## rhombohedral Hg₂SeTe (space group No. 160), +4.5% equibiaxial strain in (112̄0), other strain components zero
r²SCAN results
wavenumber of the lowest-lying optical phonon at the Brillouin zone centre (negative if imaginary): 17.61 1/cm

## tetragonal Y₂NBi (space group No. 129)
HISS results
wavenumber of the lowest-lying optical phonon at the Brillouin zone centre (negative if imaginary): 52.34 1/cm

## β-MgAgSb (space group P4/nmm), +2.25% biaxial strain in the (100) plane, other dimensions held
CHGNet 0.3.0 (machine-learned potential) results
wavenumber of the lowest-lying optical phonon at the Brillouin zone centre (negative if imaginary): 33.40 1/cm

## L10 CuAu, uniaxially strained by -1.6% along [001]
N12 results
wavenumber of the lowest-lying optical phonon at the Brillouin zone centre (negative if imaginary): 163.5 1/cm

## rhombohedral InTi₂C (indium titanium carbide) (space group No. 160)
PBEsol results
wavenumber of the lowest-lying optical phonon at the Brillouin zone centre (negative if imaginary): 93.59 1/cm

## LaNiAs (space group I41md)
r²SCAN results
wavenumber of the lowest-lying optical phonon at the Brillouin zone centre (negative if imaginary): 75.00 1/cm

## monoclinic Mg₂HfO₄ (magnesium hafnium oxide) (space group No. 12), biaxially strained by -0.75% in the (100) plane
r²SCAN results
wavenumber of the lowest-lying optical phonon at the Brillouin zone centre (negative if imaginary): 147.4 1/cm
average electronic part of the relative permittivity: 3.201
polarization-averaged long-wavelength refractive index: 1.789

## rhombohedral AlIn₄N₂Sb₃ (space group No. 160), lattice fixed to that of In₄AlN₂As₃
PBEsol results
wavenumber of the lowest-lying optical phonon at the Brillouin zone centre (negative if imaginary): -29.73 1/cm

## trigonal NbGaN₂ (niobium gallium nitride) (space group No. 156)
PBEsol results
wavenumber of the lowest-lying optical phonon at the Brillouin zone centre (negative if imaginary): 100.3 1/cm

## rhombohedral InScZnO₄ (indium scandium zinc oxide) (space group No. 160)
SevenNet-0 (machine-learned potential) results
wavenumber of the lowest-lying optical phonon at the Brillouin zone centre (negative if imaginary): 77.57 1/cm

## Ba2LaTaO6 (space group R-3)
r²SCAN results
wavenumber of the lowest-lying optical phonon at the Brillouin zone centre (negative if imaginary): 32.68 1/cm
average electronic part of the relative permittivity: 4.312
polarization-averaged long-wavelength refractive index: 2.076
optical anisotropy Δn (n_e − n_o): -0.026

## In3Ga2Al2P7 (space group R3m)
PBEsol results
wavenumber of the lowest-lying optical phonon at the Brillouin zone centre (negative if imaginary): 35.52 1/cm

## rhombohedral CsC₂N₂Br (space group No. 166)
r²SCAN results
wavenumber of the lowest-lying optical phonon at the Brillouin zone centre (negative if imaginary): -148.9 1/cm

## rhombohedral intermetallic Au₂PdSn (space group No. 160)
PET-OMAD-S (machine-learned potential) results
wavenumber of the lowest-lying optical phonon at the Brillouin zone centre (negative if imaginary): 71.75 1/cm

## ScLaYAg (space group P4mm)
PBEsol results
wavenumber of the lowest-lying optical phonon at the Brillouin zone centre (negative if imaginary): 79.75 1/cm

## monoclinic Zn₂SrBa₃P₂Sb₂ (space group No. 6), lattice fixed to that of Ba₃SrZn₂As₂Sb₂
PET-OMat-S (machine-learned potential) results
wavenumber of the lowest-lying optical phonon at the Brillouin zone centre (negative if imaginary): 35.59 1/cm

## IrAg2Co3 (space group P2/m)
r²SCAN results
wavenumber of the lowest-lying optical phonon at the Brillouin zone centre (negative if imaginary): 51.94 1/cm

## cubic Mg₄SSe₃ (space group No. 221), at 6 GPa
r²SCAN results
wavenumber of the lowest-lying optical phonon at the Brillouin zone centre (negative if imaginary): 79.31 1/cm
average κ_L at 300 K: 15.86 W/m-K
isotropic average of the lattice thermal conductivity tensor at 300 K in the absence of isotopic disorder: 16.41 W/m-K

## Pb3SnSe4 (space group C2/m)
PBEsol results
wavenumber of the lowest-lying optical phonon at the Brillouin zone centre (negative if imaginary): 44.82 1/cm

## trigonal Li₂BaCaP₂ (lithium barium calcium phosphide) (space group No. 164)
LDA results
wavenumber of the lowest-lying optical phonon at the Brillouin zone centre (negative if imaginary): 83.06 1/cm

## tetragonal Ca₂H₂BrI (space group No. 99)
PET-MAD-S 1.6+D3(BJ) (machine-learned potential) results
wavenumber of the lowest-lying optical phonon at the Brillouin zone centre (negative if imaginary): 74.33 1/cm

## Cu3Au-type CdPt₃, biaxially strained by +0.8% in the (001) plane
PBEsol results
wavenumber of the lowest-lying optical phonon at the Brillouin zone centre (negative if imaginary): 110.0 1/cm

## tetragonal YbPd₂Si₂ (ytterbium palladium silicide) (space group No. 139), lattice fixed to that of YbNi₂Si₂
PBEsol results
wavenumber of the lowest-lying optical phonon at the Brillouin zone centre (negative if imaginary): 128.3 1/cm

## orthorhombic intermetallic ZrCoZn (space group No. 63), uniaxially strained by +0.8% along [001]
r²SCAN results
wavenumber of the lowest-lying optical phonon at the Brillouin zone centre (negative if imaginary): 134.9 1/cm